Calculations on the (110) surface plane of WTa5 [P4/mmm, tetragonal] (6.9 Å slab) with HISS (remark: doubtful: it includes the strain energy of another functional's geometry) yield a specific surface energy of 3.01 J/m². With HISS, we obtain for the (001) surface of CaZnAs [C2/m] (12.7 Å film) (remark: doubtful: it includes the strain energy of another functional's geometry) a specific surface energy of 0.47 J/m². With MACE-MPA-0 (machine-learned potential), we obtain for the (11-20) surface plane of AuLaO [R-3m, rhombohedral] (4.1 Å slab) a specific surface energy of 0.68 J/m². With PET-OMat-S (machine-learned potential), we obtain for the (100) surface of BaAu2InSn [I-4m2] (9.3 Å film) a specific surface energy of 0.54 J/m². Calculations on the (11-20) surface plane of ordered Ga0.75Al0.25P0.75Sb0.25 [R3m, rhombohedral] (6.0 Å slab) with DFT-PBEsol yield a specific surface energy of 0.76 J/m². With rev-vdW-DF2, we obtain for the (110) surface plane of AgBSe2 [I-42d, tetragonal] (10.0 Å slab) (remark: doubtful: it includes the strain energy of another functional's geometry) a specific surface energy of 0.32 J/m². With N12, we obtain for the (001) surface plane of scheelite-type thulium vanadate (5.5 Å slab) (remark: doubtful: it includes the strain energy of another functional's geometry) a specific surface energy of 0.52 J/m². Calculations on the (10-10) surface plane of NiIr [R-3m, rhombohedral] (6.1 Å slab) with vdW-DF (remark: doubtful: it includes the strain energy of another functional's geometry) yield a specific surface energy of 2.62 J/m². With DFT (r2SCAN), we obtain for the (100) surface plane of Al4CuPt [C2/m, monoclinic] (6.7 Å slab) a specific surface energy of 1.38 J/m². With BEEF-vdW, we obtain for the (101) surface plane of Co2SrSb2 [I4/mmm, tetragonal] (12.0 Å slab) (remark: doubtful: it includes the strain energy of another functional's geometry) a specific surface energy of 0.88 J/m². Calculations on the (10-10) surface plane of FeMn [P-3m1, trigonal] (8.5 Å slab) with DFT-PBEsol (remark: doubtful) yield a specific surface energy of 3.39 J/m². With MACE-MPA-0 (machine-learned potential), we obtain for the (10-10) surface of Ti2AlN [P63/mmc] (7.7 Å film) a specific surface energy of 2.46 J/m². Calculations on the (001) surface of ScIrGa2 [P21/m] (9.6 Å film) with DFT-PBEsol yield a specific surface energy of 1.30 J/m². With SCAN+rVV10, we obtain for the (11-20) surface plane of AlBN2 [R3m, rhombohedral] (8.5 Å slab) (remark: doubtful: it includes the strain energy of another functional's geometry) a specific surface energy of 1.57 J/m². With DFT (r2SCAN), we obtain for the (110) surface plane of AuPdYMg [F-43m, cubic] (9.6 Å slab) a specific surface energy of 1.04 J/m². With r2SCAN+SOC, we obtain for the (001) surface plane of Y2GeSb [Cmcm, orthorhombic] (8.2 Å slab) a specific surface energy of 1.06 J/m².